Simulation summary

According to DFT-LDA, InAgTe<sub>2</sub> (P-42<sub>1</sub>m) (lattice parameters set to YAgTe<sub>2</sub> values) (remark: doubtful) has a density of states within about 0.2 eV of the Fermi level of 0.332 states/eV per atom.
At the WC level, MnFe<sub>2</sub>Co (P3m1) shows a density of states within about 0.2 eV of the Fermi level of 1.316 states/eV per atom and a mean Fermi velocity of 2.803 10⁵ m/s.
At the DFT-LDA level, NbMo (Pm-3m) shows a density of states within about 0.2 eV of the Fermi level of 0.553 states/eV per atom and a mean Fermi velocity of 8.887 10⁵ m/s.
At the r2SCAN meta-GGA level, MnFe (P4/mmm) (-1.5% biaxial strain in the (100) plane) (remark: doubtful) shows a density of states within about 0.2 eV of the Fermi level of 1.356 states/eV per atom and a mean Fermi velocity of 3.391 10⁵ m/s.
According to rSCAN, CuPt (Pm-3m) has a density of states within about 0.2 eV of the Fermi level of 0.943 states/eV per atom and a mean Fermi velocity of 3.276 10⁵ m/s.
At the revPBE level, face-centered cubic Cu shows a density of states within about 0.2 eV of the Fermi level of 0.298 states/eV per atom and a mean Fermi velocity of 11.19 10⁵ m/s.
At the r2SCAN meta-GGA level, A15 V<sub>3</sub>Ge (Pm-3n) shows a density of states within about 0.2 eV of the Fermi level of 1.409 states/eV per atom.
According to r2SCAN meta-GGA, Ti<sub>3</sub>P<sub>2</sub>S<sub>3</sub> (P-62m) (-1.5% (0001) biaxial strain, out-of-plane dimension fixed) has a density of states within about 0.2 eV of the Fermi level of 0.213 states/eV per atom.
At the PBE+SOC level, TiAuPdSn (F-43m) (at 15 GPa) shows a density of states within about 0.2 eV of the Fermi level of 0.575 states/eV per atom.
At the MS2 level, Hf<sub>2</sub>NSe (Pmm2) (lattice parameters set to Hf<sub>2</sub>NS values) shows a density of states within about 0.2 eV of the Fermi level of 0.453 states/eV per atom and a mean Fermi velocity of 4.027 10⁵ m/s.
According to DFT-LDA, PdPtNi<sub>2</sub>O<sub>4</sub> (C2/m) (biaxial ε<sub>∥</sub> = -2.4%, (100) plane) has a density of states within about 0.2 eV of the Fermi level of 0.661 states/eV per atom, an energy relative to the unstrained cell of 14.46 meV/atom and a mean in-plane stress, positive in tension of -9.554 GPa.
Experiment gives Fe0.5Ni0.5 (alloy, Fm-3m) an ordered moment of 2.54 μB (single crystal, for Fe, 300 K, disordered, neutron scattering). According to TPSS, NiFe (P-6m2) has a density of states within about 0.2 eV of the Fermi level of 0.830 states/eV per atom, a mean Fermi velocity of 3.409 10⁵ m/s, a spin polarisation near the Fermi level of -55.14 % and a largest spin moment on one atom of 2.456 μB.
According to MS2, Ce<sub>2</sub>GaSb<sub>4</sub>As (I4mm) (biaxial ε<sub>∥</sub> = -1.2%, (001) plane) has a density of states within about 0.2 eV of the Fermi level of 0.880 states/eV per atom.
According to DFT (PBE), SnWSe<sub>4</sub> (P2/m) (under an applied pressure of 1 GPa) has a density of states within about 0.2 eV of the Fermi level of 0.389 states/eV per atom.
At the DFT (PBE) level, a sheet of TaTe2 shows a density of states within about 0.2 eV of the Fermi level of 0.966 states/eV per atom.
At the DFT (PBE) level, TaWTe<sub>4</sub> (P-6m2) shows a density of states within about 0.2 eV of the Fermi level of 0.541 states/eV per atom.
According to PBE+D3(BJ), TaMoS2Se2 (P3m1) has a density of states within about 0.2 eV of the Fermi level of 0.432 states/eV per atom.
At the DFT (PBE) level, Pt<sub>2</sub>ZnCoO<sub>4</sub> (P2/m) (biaxial ε<sub>∥</sub> = -1%, (100) plane) shows a density of states within about 0.2 eV of the Fermi level of 0.604 states/eV per atom, an energy relative to the unstrained cell of 2.812 meV/atom and a mean in-plane stress, positive in tension of -3.951 GPa.
Experimentally, TiNi2Al (phase not stated) has a Young's modulus of 262.3 GPa (reaction phase in brazed joint, nanoindentation). At the r2SCAN meta-GGA level, Heusler TiNi<sub>2</sub>Al shows a density of states within about 0.2 eV of the Fermi level of 0.817 states/eV per atom, a mean Fermi velocity of 3.235 10⁵ m/s, a shear modulus (Hill average) of 73.72 GPa, a Young's modulus (Hill average) of 194.8 GPa, an elastic constant C11 of 239.2 GPa and an elastic constant C12 of 152.1 GPa.
At the vdW-DF2 level, SbNbTe<sub>4</sub> (P-6m2) (under uniaxial strain of -1.2% in the [1-100] direction) shows a density of states within about 0.2 eV of the Fermi level of 0.894 states/eV per atom.
At the DFT (PBE) level, ordered MgSnS<sub>0.5</sub>Te<sub>1.5</sub> (Pmmm) (biaxial ε<sub>∥</sub> = +1.5%, (001) plane) shows a density of states within about 0.2 eV of the Fermi level of 0.096 states/eV per atom.
At the DFT-LDA level, TiReS2Se2 (P3m1) shows a density of states within about 0.2 eV of the Fermi level of 0.789 states/eV per atom.
According to DFT-LDA, Fe<sub>4</sub>CoMn<sub>2</sub>Ni (R3m) (lattice parameters set to Fe<sub>4</sub>CoPt<sub>2</sub>Ni values) has a density of states within about 0.2 eV of the Fermi level of 1.691 states/eV per atom, a spin polarisation near the Fermi level of -1.67 % and a largest spin moment on one atom of 2.554 μB.
At the DFT (PBEsol) level, alpha-NiS (P6<sub>3</sub>/mmc) shows a density of states within about 0.2 eV of the Fermi level of 0.612 states/eV per atom and a mean Fermi velocity of 3.641 10⁵ m/s.
According to PW91, C15 LuAl<sub>2</sub> (biaxial ε<sub>∥</sub> = -0.75%, (001) plane) has a density of states within about 0.2 eV of the Fermi level of 0.586 states/eV per atom.
At the DFT (PBEsol) level, TiNiCuAl (P4mm) shows a density of states within about 0.2 eV of the Fermi level of 0.844 states/eV per atom, a mean Fermi velocity of 3.460 10⁵ m/s, a spin polarisation near the Fermi level of 8.08 % and a largest spin moment on one atom of 0.220 μB.
According to DFT (PBE), MoZrC<sub>2</sub> (P3m1) has a density of states within about 0.2 eV of the Fermi level of 0.464 states/eV per atom.
At the DFT (PBEsol) level, HfTiN2 (P4/mmm) shows a density of states within about 0.2 eV of the Fermi level of 0.392 states/eV per atom, a mean Fermi velocity of 7.681 10⁵ m/s, a shear modulus (Hill average) of 183.3 GPa, a Young's modulus (Hill average) of 454.0 GPa, an elastic constant C11 of 529.0 GPa and an elastic constant C12 of 226.2 GPa.
At the DFT (PBE) level, HfZrC2 (R-3m) (-3.6% biaxial strain in the (0001) plane) shows a density of states within about 0.2 eV of the Fermi level of 0.140 states/eV per atom.
According to DFT (PBEsol), PbGeAs<sub>2</sub> (R3m) (lattice parameters set to PbSiAs<sub>2</sub> values) has a density of states within about 0.2 eV of the Fermi level of 0.421 states/eV per atom and a mean Fermi velocity of 6.804 10⁵ m/s.
At the r2SCAN meta-GGA level, Li<sub>2</sub>VSe<sub>2</sub> (P-4m2) shows a density of states within about 0.2 eV of the Fermi level of 0.291 states/eV per atom, a spin polarisation near the Fermi level of 99.91 % and a largest spin moment on one atom of 2.573 μB.
At the r2SCAN meta-GGA level, BeSiN<sub>2</sub> (P-6m2) shows a density of states within about 0.2 eV of the Fermi level of 0.070 states/eV per atom.